In experiments on unstrained Mo5Ge3 (I4/mcm), the band gap is 0 eV (metallic, no gap).
Task: estimate the HSEsol result for Mo5Ge3 [I4/mcm] (-2.25% uniaxial strain along [110]).
Answer: computed E_gap 0.00 eV